First-principles data

compound	space group	theory	remark	E_form [eV/atom]
Pb4HgSnTe6	P-3m1	r2SCAN+rVV10	-	-0.37
Al2InGaO6	P-6m2	LDA	doubtful: it includes the strain energy of another functional's geometry	-2.40